| Crystal | Case | Functional | Remark | Result |
|---|---|---|---|---|
| chalcopyrite zinc tin nitride | native nitrogen interstitial (N_{i}) | r²SCAN with HSE06 band edges | further charges may be stable | (2+/+) defect level below the bottom of the conduction band 0.35 eV |
| marcasite iron ditelluride | on the r2SCAN structure | G0W0@r²SCAN | - | computed smallest valence-to-conduction band separation at the same k-point 1.11 eV |